Simulation summary

We ran LAK on r2SCAN geometries on a Ga atom (bonded to 4 O; 3.84 Å from the defect) at an O vacancy holding one H (charge +1; as H on metal; the missing O was bonded to 1 In, 1 Ga and 2 Zn; nearest metals Zn at 1.8 Å, In at 2.2 Å, Zn at 2.3 Å, Zn at 3.0 Å and Ga at 3.1 Å) in amorphous InGaZnO4 (cooled at 3 K/ps) (remark: such values missed their lab check; a learned potential made the glass) and found that its quadrupole interaction constant C_Q of the ⁷¹Ga nucleus is 7.4 MHz.